We ran rev-vdW-DF2 on the band of the in-plane vibration of H bonded to three Mo (mixed with the up-and-down vibration of H bonded to three Mo; the lower in wavenumber of 2 such; one mode per cell) at the reacting site after the step Et* → CH2=CH2* + H* (earlier: Et is adsorbed alone) on clean Mo(110) surface (1.1 nm² supercell) (remark: not checked against measurements; the product may have lower forms) and found that its absolute IR intensity A per cell (E-field perpendicular to the surface) is 0.2 km/mol.

We ran LAK on r2SCAN geometries on a Zn atom (bonded to 4 O; 3.51 Å from the defect) at interstitial H (charge -1; as H on metal; nearest metals Ga at 1.6 Å, Ga at 2.3 Å, Ga at 2.6 Å, Ga at 3.0 Å and Ga at 3.2 Å) in a-Ga-Zn-O (cation ratio Ga:Zn = 5:1) (remark: such values missed their lab check; a learned potential made the glass; usually not the lowest form at this charge) and found that its nuclear quadrupole coupling constant C_Q of ⁶⁷Zn is -5.4 MHz.

When the gas-phase reaction Rh(CH₃O)F₅ + CH₃OH → Rh(CH₃O)₂F₄ + HF is calculated with r2SCAN-D4//ωB97X-D3(BJ) (remark: the same calculation in ωB97M-V missed its lab check on transition metals' reaction enthalpies; spin-contaminated; a ground state's spin is unsure), the ΔHr(T = 298 K) is -119.8 kJ/mol.

When the layered Ruddlesden-Popper perovskite Sr₅Hf₄O₁₃ (Cmc2_1, fully optimized at zero pressure, axes referred to the Ruddlesden-Popper aristotype, a ≤ b) is calculated with r2SCAN+rVV10 (remark: not checked against measurements), the average a-axis polar displacement of hafnium atoms is 0.006 Å, the average polar shift of Hf in the b direction is 0.006 Å, the c component of the average Hf polar displacement is 0.000 Å and the ionic polarisation (point-charge model, formal valences) is 2.3 μC/cm2.

When α-Ga₂O₃ (R-3c) with Nb at 3.12% of the Ga positions and a dopant density of 1.3 × 10²¹ /cm³ (periodic charge-neutral doping, pristine r2SCAN lattice constants, SOC not included) is calculated with HSE06 on r2SCAN geometries (remark: not checked against measurements), the Nb character of the CBM is 0.3 % and the spin splitting at the bottom of the conduction band (E_minority − E_majority) is 0.018 eV.

When the aqueous conversion of [Y(NO3)(OH)(H2O)5]⁺ (distorted dodecahedral, singlet, ligand bound by 2 O) to [Y(NO3)(OH)(H2O)4]⁺ (pentagonal bipyramidal, singlet, ligand bound by 2 O) (balanced by liquid water; ligand, in any protonation state: nitrate) is calculated with LC-ωPBE-D3(BJ)/SMD//B3LYP-D4 with no outer waters (remark: not checked against measurements), the standard Gibbs free energy change at 25 °C is -2.6 kJ/mol.

We ran r2SCAN+rVV10 on a top Zr atom (originally bonded to 6 F; already out on the surface, 6.4 Å from its lattice site) carrying 3 OCH3 (the surface has 3 F fewer) on fluorinated (1̄11) facet of m-ZrO₂ carrying 18.0 F per square nanometre (after surface restructuring, in a cell of 1.33 nm²) (remark: includes a rearrangement of the surface; the surface has many rebuilt forms, and lower ones may exist; the surface is metastable, as it has a lower form) and found that its Bader charge on Zr is 2.71 e, its net Bader charge of all ligands is -1.71 e, its outward displacement of the Zr atom is -2.68 Å, its d_min(Zr–surface) is 2.05 Å and its number of remaining Zr–surface bonds is 5.

When Sc on Ga's site next to a vacancy of Ga in wurtzite GaN (space group P63mc) (charge -2, spin 1/2, about C1 symmetry, nucleus: N with 3 Ga at 1.92 to 1.93 Å, with the most spin) is calculated with HSE06, the ¹⁴N A-tensor eigenvalue of smallest magnitude is -0.73 MHz, the intermediate-magnitude principal value of the ¹⁴N hyperfine tensor is -0.80 MHz, the largest-magnitude principal value of the ¹⁴N hyperfine tensor is 116 MHz and the core-polarization contribution to the ¹⁴N isotropic hyperfine coupling constant is -39.6 MHz.

When the reaction O-H* + InMe3 → O-InMe2* + CH4 (first ligand exchange) on hydroxylated monoclinic HfO2(-111), with 2.3 terminal OH, 2.3 bridging OH and 2.3 H2O per nm² (1.31 nm² cell) is calculated with r2SCAN+rVV10, the qB(reacting H, TS) is 0.46 e, the qB(reacting In, TS) is 1.42 e and the qB(reacting C, TS) is -0.46 e.

When the adsorbed product of the step NMe2* → NMe* + CH3* (earlier: NMe2 is adsorbed alone) on bare Co(0001) (coverage 1.19 per nm²) is calculated with r2SCAN on r2SCAN+rVV10 geometries (remark: the product may have lower forms), the work function Φ of the adsorbate/substrate system is 4.20 eV.

When Mo(PF₃)₆ on Si-terminated tetragonal MoSi₂(112) in the presence of preadsorbed chlorine (2.4 × 10¹⁴ atoms/cm²) (1.65 nm² surface supercell) is calculated with RPBE//rev-vdW-DF2 (remark: the same calculation in rev-vdW-DF2 missed its lab check on clean surfaces), the E_ads (negative if bound) is 0.47 eV and the ΔΔE_ads vs. clean surface (positive = weaker binding) is 0.13 eV.

When a gain peak (mostly the umbrella of CH3 bonded to N) in the infrared difference spectrum (after less before, reacting groups only, field normal to the surface, 20 cm-1 line width) of the step SiMe3(NMe2) → SiMe3* + NMe2* on bare MgO(100) surface (1.4 nm² supercell) is calculated with r2SCAN+rVV10 (remark: such values missed their lab check in r2SCAN+rVV10; the product may have lower forms), the harmonic wavenumber is 1429 cm-1.